{"formula": "PbSi₄C₇", "sg": "P6̄", "case": "lattice fixed to that of GeSi₄C₇", "xc": "HSE06@PBE", "calculated band gap [eV]": 0.81}
{"formula": "CdZnS₂", "sg": "P6₃mc", "case": "+1% biaxial strain parallel to (101̄0)", "xc": "DFT-PBEsol", "remark": "without LO-TO splitting", "highest optical phonon frequency at Γ [cm⁻¹]": 333}
{"formula": "Al₅P₃As₂", "sg": "I4̄m2", "xc": "PBEsol+D3(BJ)", "remark": "doubtful", "electron effective mass m* [m0]": 0.32}
{"formula": "ZrTaTi₆Si₈", "sg": "Pmm2", "case": "under 4 GPa", "xc": "DFT (r2SCAN)", "DOS within ~0.4 eV of E_F [states/eV per atom]": 0.531}